First-principles data

Calculations on substitutional Au on the Zn site (site 1 of 2) in rhombohedral Zn₂SiO₄ (zinc silicate) in R3̄ (1 out of 12) with PBEsol yield a net spin moment of the cell of 1 μB and a largest spin moment on one atom of 0.318 μB.
With PBEsol, we obtain for the (110) surface of CaSc4Ni5 in P4/mmm (6.7 Å film) a surface energy of 1.4 J/m2.
With r2SCAN, we obtain for monoclinic Fe₂Zr₃Si₄ in C2/m an energy of formation of -0.7 eV/atom.
With HSE06, we obtain for a neutral Pt-on-Hf antisite in HfPt5Al in P4/mmm (28-atom cell, from the pure elements) (remark: doubtful: it includes the strain energy of another functional's geometry) a defect formation energy of 5.9 eV.
Calculations on the (101) face of tetragonal Zr₂Ta₂Rh in I4/mmm (slab thickness = 6.5 Å) with r2SCAN+D3(BJ) (remark: doubtful: it includes the strain energy of another functional's geometry) yield a surface energy of 2.6 J/m2.
Calculations on Ga substituting for Ge in TaMn2Ge in P4/mmm (25% Ga) with PBEsol yield a lattice constant a of 4.087 Å, a lattice constant c of 3.079 Å, a mean distance from the doped site to its 8 nearest neighbours of 2.582 Å and a change in volume per atom of 0.394 %.
With r2SCAN, we obtain for monoclinic WSi₇GeC₇ in Cm (near configuration) a lattice constant a of 11.25 Å, a lattice constant b of 6.422 Å, a lattice constant c of 11.84 Å and a shortest distance between the two Ge atoms of 3.454 Å.
Calculations on a neutral Bi vacancy in rhombohedral Pt₂BiSe₃ in R3̄m (relative to the pure elements, supercell of 48 atoms) with r2SCAN+D3(BJ) yield a defect formation energy of 0.1 eV.
Calculations on the (100) face of tetragonal HfZr₂CN₂ in I4/mmm (slab thickness = 9.7 Å) with LDA yield a work function of 2.9 eV.
Calculations on tetragonal NbAu₄ in I4/mmm with rev-vdW-DF2 yield a density of states within about 0.2 eV of the Fermi level of 0.513 states/eV per atom.
With PBEsol, we obtain for a (10-11) film of VB2 (about 8 Å thick, with Hf for the outermost V) a work function of 3.8 eV.
With vdW-DF3-opt1, we obtain for substitutional As on the Se site (site 1 of 3) in orthorhombic In₄Se₃S in Imm2 (1 out of 12) a substitution energy of 1.6 eV.
Calculations on tetragonal Sr₄PbO₅ in I4 with r2SCAN yield a lattice constant a of 8.150 Å and a lattice constant c of 5.218 Å.
With r2SCAN+rVV10, we obtain for tetragonal Sr₄Mg₃Al in P4/mmm a calculated band gap of 0.0 eV.
Calculations on substitutional Co on the Re site in tetragonal ReSTe in I4̄m2 (1 out of 8) with PBEsol+DMFT yield a largest lasting moment of a d shell in the paramagnet of 0.261 μB and a largest instantaneous moment of a d shell of 1.366 μB.
With PBEsol, we obtain for substitutional Bi on the Zr site in orthorhombic strontium zirconate in Pnma (1 out of 8) (remark: doubtful) a substitution energy of 8.0 eV.
Calculations on a 2D slab of rhombohedral GeAs₂Te₄ in R3̄m (1L) with LDA yield a mean electron mass of 0.06 m_e.
Calculations on a neutral Ge antisite on the Si site (next to 3 Ge and 1 Sn) in triclinic Si₂GeSn in P1 (simulation box of 32 atoms) with PBEsol yield a calculated gap between filled and empty levels of 0.000 eV.
Calculations on As substituting for Ge (site 2 of 2) in Mo12PtGe3 in Pmmm (1 in 6) with r2SCAN yield a substitution energy of 0.3 eV.
With r2SCAN, we obtain for the (110) surface of In6HgTe4 in P-1 (8.1 Å film) an electron affinity of 4.0 eV.
With PBEsol, we obtain for monoclinic In₅NP₂Sb₂ in Cm a calculated band gap of 0.0 eV.
Calculations on rhombohedral SrMo₆PS₇ in R3̄ (far configuration) with HSE06 (remark: doubtful: it includes the strain energy of another functional's geometry) yield an interaction energy of the pair (negative for attraction) of -0.066 eV.
With SevenNet-l3i5 (machine-learned potential), we obtain for orthorhombic Ti₂CoPd in Cmmm a bulk modulus of 137 GPa.
Calculations on a neutral N vacancy (next to 3 Hf and 3 Zr) in hexagonal HfZrMoN₃ in P6̄m2 (simulation box of 48 atoms) with r2SCAN+SOC yield a density of states within about 0.4 eV of the Fermi level of 0.509 states/eV per atom.